## monoclinic Be3Zn3SiGe5As12 in C2
hybrid DFT (HSE06) results
remark: doubtful: it includes the strain energy of another functional's geometry
mixing enthalpy with respect to C2 BeZnSi2As4 and C2 BeZnGe2As4: 0.958 meV atom⁻¹